Computed values

RPBE predicts that Ge diffusion along the coincidence interface of Cu(111) with N-terminated TiN(111) (matched at 4:3 surface cells, rotated by 30°, TiN strained by -2.4% and -2.4%) (remark: the same calculation in r2SCAN missed its lab check; an idealized interface) has a migration barrier of the pair of substitutional Ge and a vacancy on Cu sites (along [-101]) of 0.82 eV and a migration barrier of the pair of substitutional Ge and a vacancy on Cu sites (along [1-21]) of 0.82 eV.